zinc blende GaP (F-43m), vacancy–hydrogen complex (V<sub>P</sub>–H<sub>i</sub>), charge +1, spin 1/2, about Cs symmetry, nucleus: P with 4 Ga at 2.35 to 2.38 Å, 2.37 Å from the atom with the most spin, mean of 2 alike
functional: r²SCAN on HSE06 geometries
remark: this charge is never the stable one; the isotropic part lacks core polarization
A<sub>iso</sub>(³¹P): 52.1 MHz
dipolar ³¹P hyperfine coupling T (A∥ = A<sub>iso</sub> + 2T): 7.52 MHz

cubic InP (F-43m), carbon–carbon complex (C<sub>P</sub>–C<sub>P</sub>), charge +1, spin 1/2, about Cs symmetry, nucleus: P with 4 In at 2.54 to 2.61 Å, 4.88 Å from the atom with the most spin, mean of 2 alike
functional: DD-PBE0 on HSE06 geometries
remark: this charge is never the stable one; the isotropic part lacks core polarization
A<sub>iso</sub>(³¹P): 84.2 MHz
dipolar ³¹P hyperfine coupling T (A∥ = A<sub>iso</sub> + 2T): 8.87 MHz